Q: What does r2SCAN molecular dynamics give for the recoil ejection of Mo from the surface of two-dimensional MoS2 monolayer (Mo bonded to 6 S atoms of the slab and 1.56 Å lower than the highest atom, initial velocity along the outward normal, 1.40 nm² supercell, T = 0 K) (remark: not checked against measurements)?
A: The estimated kinetic energy remaining in the outward motion of Mo once free of the surface, given a recoil of 20.74 eV is 0.02 eV, the estimated kinetic energy remaining in the outward motion of Mo once free of the surface, given a recoil of 21.88 eV is 0.16 eV, the estimated kinetic energy remaining in the outward motion of Mo once free of the surface, given a recoil of 23.08 eV is 0.66 eV and the estimated asymptotic outward kinetic energy of MoS for an initial recoil energy of 24.35 eV is 0.32 eV.